Computed values

Compound, Space group, System, Theory, Remark, Result
gaseous InCl2(AsH3), -, name: (arsine)dichloroindium, G0W0@ωB97X-D3(BJ)//ωB97X-D3(BJ), not checked against measurements, "binding energy of occupied level 7 (counted from the highest, with levels of like energy grouped) 11.9 eV; binding energy of occupied level 8 (counted from the highest, with levels of like energy grouped) 12.0 eV; binding energy of occupied level 9 (counted from the highest, with levels of like energy grouped) 14.1 eV; binding energy of occupied level 10 (counted from the highest, with levels of like energy grouped) 14.5 eV; binding energy of occupied level 11 (counted from the highest, with levels of like energy grouped) 14.5 eV; binding energy of occupied level 12 (counted from the highest, with levels of like energy grouped) 14.6 eV"
Nb, Im-3m, "free-standing 1.82 nm thick (111) film, 19 atomic layers, 300 K, current along [1-21]", RPBE on rescaled r2SCAN geometries, not checked against measurements; functionals differ widely on its moments, ballistic conductance per width 15.1 G₀/nm; ballistic conductance per cross-sectional area 0.639 ×10¹⁵ S/m²; ratio to the bulk's ballistic conductance per area 0.346; ratio to the bulk's conductivity (at the same constant relaxation time) 0.152